Fe$_5$Ni$_4$ intermetallic [I4/mmm] was studied in r2SCAN, where its E$_{form}$ equals -0.09 eV per atom.
Fm$\bar{3}$m SrTe (100) with a R$\bar{3}$m Ba$_2$NF (0001) overlayer was studied in r2SCAN+rVV10 with HSE06 band edges, where its E$_v$(film) - E$_v$(substrate) equals 0.955 eV and its E$_c$(film) - E$_c$(substrate) equals 0.596 eV.
P4/nmm ThOTe(001) on F-43m InP(100) was studied in r2SCAN+rVV10, where its ideal work of separation (W$_{sep}$) equals 0.571 J m⁻², its minimum distance across the interface d$_{min}$ equals 3.07 Å and its interface dipole (ID) equals -0.0258 eV.
Within HSE06 with spin-orbit coupling where it matters, at 300 K, CaZn$_2$P$_2$ (calcium zinc phosphide) [P$\bar{3}$m1] is found to have a m*$_{DOS}$,h (HSE06) of 0.49 mₑ.
face-centered cubic Co was studied in r2SCAN, where its net magnetic moment μ equals 1.84 Bohr magnetons per atom. Measurements on it find a saturation moment per atom of 1.7 μB (fcc, bulk phase value).
Within r2SCAN, a CoPd gate on HfO$_2$ (remark: a learned potential made the glass) is found to have a metal work function after separation from the dielectric of 4.71 eV and an unrelaxed work of separation of 1.50 J m⁻².
Within r2SCAN+rVV10, the interface between Ir (111) and TiO$_2$ (100) (rutile structure) is found to have an equilibrium interface separation d$_{eq}$ of 1.84 Å.
the interface between Mo (110) and W$_2$C (101) (ζ-Fe2N type) was studied in r2SCAN+rVV10, where its separation work equals 4.81 J m⁻², its work of adhesion (capped at twice the metal surface energy) equals 4.81 J m⁻², its contact angle θ equals 64.7 deg and its equilibrium interface separation d$_{eq}$ equals 1.57 Å.
P6$_3$/mmc Nd (0001)/R$\bar{3}$m ScAlCO (11$\bar{2}$0) was studied in r2SCAN+rVV10 (remark: this method failed a lab check: work of separation), where its ideal work of separation (W$_{sep}$) equals 2.20 J m⁻².
Fm$\bar{3}$m Ac (111)/P6$_3$/mmc InSe (0001) was studied in r2SCAN+rVV10 (remark: this method failed a lab check: work of separation), where its ideal work of separation (W$_{sep}$) equals 1.75 J m⁻².
Within HSE06 + SOC, Al$_{0.3125}$In$_{0.6875}$P/Ga$_{0.5}$In$_{0.5}$As, pseudomorphic on InP(001) is found to have an E$_c$(second layer) - E$_c$(first layer) of -0.711 eV, an E$_v$(first layer) - E$_v$(second layer) of -0.472 eV, a calculated energy gap of the first layer of 1.83 eV and a calculated energy gap of the second layer of 0.652 eV.
Im$\bar{3}$m Fe (110)/Pm$\bar{3}$m TbZn (110) was studied in r2SCAN+rVV10, where its ideal work of separation (W$_{sep}$) equals 3.24 J m⁻², its minimum distance across the interface d$_{min}$ equals 2.54 Å and its contact potential difference equals 1.16 eV.
Pm-3m HfRu(100) on F-43m ScPtSb(100), fit 3 was studied in r2SCAN+rVV10 with HSE06 band edges (remark: this method failed a lab check: a barrier's change between two metals on one substrate), where its electron Schottky barrier equals 0.830 eV and its hole Schottky barrier equals -0.0531 eV.
Within r2SCAN+rVV10 with HSE06 band edges, Fm$\bar{3}$m CaF$_2$ (110) with a Fddd Sc$_2$Se$_3$ (001) overlayer is found to have an E$_v$(film) - E$_v$(substrate) of 5.20 eV and an E$_c$(film) - E$_c$(substrate) of -3.04 eV.
Fm$\bar{3}$m K$_2$S (110)/F$\bar{4}$3m InP (110) was studied in r2SCAN+rVV10, where its ideal work of separation (W$_{sep}$) equals 0.649 J m⁻², its minimum distance across the interface d$_{min}$ equals 2.58 Å and its interface dipole (ID) equals -2.35 eV.
Within r2SCAN+rVV10 with HSE06 band edges, P$\bar{3}$m1 La$_2$O$_3$ (0001) with a Pm$\bar{3}$m BaSnO$_3$ (100) overlayer is found to have an E$_v$(film) - E$_v$(substrate) of -0.845 eV and an E$_c$(film) - E$_c$(substrate) of -3.53 eV.
P2$_1$/c SrNb$_2$O$_6$ (010)/F$\bar{4}$3m YNiSb (110) was studied in r2SCAN+rVV10, where its ideal work of separation (W$_{sep}$) equals 1.16 J m⁻², its minimum distance across the interface d$_{min}$ equals 2.03 Å and its interface dipole (ID) equals -0.184 eV.
Within r2SCAN+rVV10, Cmc2$_1$ Zn$_2$PN$_3$ (100)/P4$_2$/mnm SnO$_2$ (100) is found to have an ideal work of separation (W$_{sep}$) of 0.606 J m⁻², a minimum distance across the interface d$_{min}$ of 2.02 Å and an interface dipole (ID) of -0.982 eV.
Within r2SCAN with HSE06 band edges, an Ag/CdSe (0001) stack (remark: this method failed a lab check: a barrier's change between two contacts on one III–V crystal; this method failed a lab check: a barrier's change between two nitrides or other such compounds on Si or Ge) is found to have an electron Schottky barrier of 0.332 eV and a hole Schottky barrier of 1.08 eV. Experiment gives Ag on CdSe a Schottky barrier for electrons of 0.43 eV (300 K, n-type, highest reported value).
Within r2SCAN, pyrochlore Bi$_2$O$_7$Pt$_2$ is found to have a rigidity modulus of 83 GPa and a Young's modulus of elasticity of 218 GPa.
Within r2SCAN+rVV10 with HSE06 band edges, the Fm$\bar{3}$m Ir (110)/I$\bar{4}$2d CuGaSe$_2$ (110) contact (remark: this method failed a lab check: a barrier's change between two metals on one substrate) is found to have an electron Schottky barrier of 0.487 eV and a hole Schottky barrier of 0.876 eV.
Pmn2$_1$ Cu$_2$ZnSiS$_4$ (010)/P6$_3$/mmc GaS (0001) was studied in r2SCAN+rVV10, where its ideal work of separation (W$_{sep}$) equals 0.272 J m⁻², its minimum distance across the interface d$_{min}$ equals 2.45 Å and its interface dipole (ID) equals 0.664 eV.
Within HSE06, Zn3TeSe2 [Cc] is found to have a calculated lowest direct bandgap of 2.21 eV and a calculated electronic band gap E$_g$ with SOC included of 2.02 eV.
P-1 HfZrO4(001) [baddeleyite (001)] on P3221 SiO2(10-10) was studied in r2SCAN+rVV10 with HSE06 band edges, where its E$_v$(film) - E$_v$(substrate) equals 1.26 eV and its E$_c$(film) - E$_c$(substrate) equals -1.24 eV.
Fm$\bar{3}$m HoAs (100)/I4/mmm Ba$_2$ZnN$_2$ (001), lattice match 2 was studied in r2SCAN+rVV10 (remark: this method failed a lab check: work of separation), where its ideal work of separation (W$_{sep}$) equals 0.621 J m⁻².
Pbca ZnSb(001) on R-3m SnSb2Te4(0001) was studied in r2SCAN+rVV10 with HSE06 band edges, where its E$_v$(film) - E$_v$(substrate) equals 0.318 eV.
Within r2SCAN+rVV10, P6$_3$/mmc V$_2$AlC (0001)/P$\bar{3}$m1 PtSe$_2$ (0001) is found to have an ideal work of separation (W$_{sep}$) of 2.53 J m⁻², a minimum distance across the interface d$_{min}$ of 2.36 Å and a contact potential difference of 0.0490 eV.
Within r2SCAN+rVV10, Fm-3m NaI(100) on P-3m1 TiS2(0001) is found to have an ideal work of separation (W$_{sep}$) of 0.229 J m⁻², a minimum distance across the interface d$_{min}$ of 3.38 Å and an interface dipole (ID) of -0.236 eV.
Within r2SCAN+rVV10 with HSE06 band edges, P31c Ge3N4(10-10) on Pnma GdScO3(001) (remark: 4f levels left out) is found to have an E$_v$(film) - E$_v$(substrate) of 1.20 eV and an E$_c$(film) - E$_c$(substrate) of -1.26 eV.
P2$_1$2$_1$2$_1$ GeF$_2$ (011)/F$\bar{4}$3m GaN (110) was studied in r2SCAN+rVV10, where its ideal work of separation (W$_{sep}$) equals 1.33 J m⁻², its minimum distance across the interface d$_{min}$ equals 1.89 Å and its interface dipole (ID) equals 1.39 eV.
Within r2SCAN, perovskite GaGdO$_3$ is found to have a density ρ of 8.14 g/cm^3, a ΔE vs. competing phases of 24 meV/atom and an E$_{coh}$ per atom of 6.02 eV per atom.
the Pm$\bar{3}$n W (100)/Pmc2$_1$ AlGaN$_2$ (010) [wurtzite (10-10)] contact was studied in r2SCAN+rVV10 with HSE06 band edges (remark: this method failed a lab check: a barrier's change between two metals on one substrate), where its electron Schottky barrier equals 1.73 eV and its hole Schottky barrier equals 2.66 eV.